HSE06 predicts that the C_Si–F complex near the interface between SiO2 and the polar faces of 4H-SiC (3.2 Å into the 4H-SiC from interface 1, the Si face, (0001), of 4H-SiC against SiO2) (remark: one site in one model; a metastable level; includes a wider rearrangement of the stack; its depth differs with its charge; this method missed its lab check) has a transition level above valence band of 4H-SiC (+2/+1) of 0.22 eV.